First-principles data

Formula, Symmetry, System, Method, Remark, Substitution energy [eV]
Sc5IrZn4, P4/mmm, "Lu substituting for Sc (site 1 of 3), 1 in 20", DFT-PBEsol, -, 0.15
lithium lanthanum iron oxide LiLa2FeO6, R-3, "Ru substitutional on Fe, substitution level 1/4", mBEEF, not the ground state; doubtful: it includes the strain energy of another functional's geometry, 0.54
rhombohedral Al4C3, R-3m, "Re substituting for Al (4-fold site), 1 in 28", DFT (r2SCAN), -, 4.18
Bi4 Ge1 Te7, P-3m1, "Sc substitutional on Bi (site 2 of 2), substitution level 1/12", r2SCAN+rVV10, doubtful, -2.76
scandium titanium silicide ScTiSi, P4/nmm, "Ta substitutional on Ti, substitution level 1/8", SevenNet-l3i5 (machine-learned potential), -, 0.29
L10 VIr, P4/mmm, "W substitutional on vanadium, substitution level 1/16", r2SCAN+SOC, -, 0.63
Al1 As1 B3 P3, Pm, "Se substitutional on As, substitution level 1/8", r2SCAN+D3(BJ)-ATM, -, 1.22
cadmium mercury zinc telluride Cd3HgZn4Te8, R3m, "vanadium substitutional on Zn (site 2 of 4), substitution level 1/12", DFT (r2SCAN), -, 0.76
potassium calcium magnesium arsenide K2CaMgAs2, P-4m2, "Si substitutional on As, substitution level 1/8", MS0, doubtful: it includes the strain energy of another functional's geometry, 2.67
In7P5As2, I-4m2, "Zn substituting for In (site 2 of 4), 1 in 14", DFT (r2SCAN), -, 0.83
SrPtZn intermetallic, P-6m2, "In substitutional on Zn, substitution level 1/8", GAM, -, 0.13
α-V2O5, Pmmn, "As substituting for O (2-fold site), 1 in 20", DFT (r2SCAN), -, 2.20